Simulation summary

When Si on C's site near the interface of SiO2 on the polar faces of 4H-SiC (6.4 Å into the 4H-SiC from interface 1, the Si face, (0001), of 4H-SiC against SiO2, at a site bonded to 4 Si) is calculated with r2SCAN (remark: one site in one model; one charge is only metastable; the same calculation in HSE06 missed its lab check), the transition level above valence band of 4H-SiC (+2/+1) is -0.31 eV.